DFT results

crystal & space group & functional & result \\
\hline
Sr$_{6}$TeSe$_{3}$S$_{2}$ & C2/m, no. 12 & r2SCAN+rVV10 & volume 30.4 Å³ per atom \\
ZrVAl6 & P4/mmm & DFT-r2SCAN & permittivity at 633 nm (ε1) 17; permittivity at 633 nm (ε2) 21 \\
KNa2CuF8 & P-1 & DFT-r2SCAN & distance to the next valence band of its spin 0.28 eV \\
VCoAs & Pnma, no. 62 & DFT-r2SCAN & formation energy -0.44 eV per atom \\
CsCuCo2Cl8 & R-3 & r2SCAN+U+rVV10 shifted to the HSE06 gap & refractive index at long wavelengths 2.46; electronic permittivity 6.04; refractive index at 589 nm 1.61; birefringence at long wavelengths 0.069; birefringence at 589 nm 0.429; onset of direct absorption at 1 per μm 1.10 eV \\
RbLiPaTe$_{4}$ & P2$_{1}$/m, no. 11 & r2SCAN+rVV10 & calculated band gap with spin-orbit coupling 0.00 eV \\
Pu(TeO3)2 & P21/c & DFT-r2SCAN & electron effective mass 35.00 electron masses \\
Ca$_{2}$NiRuGe$_{2}$ & P-4m2, no. 115 & DFT-r2SCAN & volume 19.6 Å³ per atom \\